Calculated properties

Compound	Theory	Result	experimental value
fcc Ag	r2SCAN	Poisson's ratio (Hill) 0.367; polycrystalline P-wave velocity 3.750 km s⁻¹; polycrystalline transverse sound velocity 1.716 km s⁻¹; Debye temperature from elastic wave velocities 222.7 K	Poisson's ratio = 0.37 (fcc, annealed), longitudinal speed of sound = 3.65 km/s (isotropic), transverse speed of sound = 1.59 km/s (polycrystal, 293 K), Debye temperature = 215 K (fcc)
γ-Ge3N4	PBE	Poisson's ratio (Hill) 0.189; Vickers hardness predicted by an empirical model 23.54 GPa; polycrystalline P-wave velocity 8.076 km s⁻¹; polycrystalline transverse sound velocity 5.002 km s⁻¹; Debye temperature from elastic wave velocities 751.6 K	Vickers hardness = 28 GPa (γ, spinel)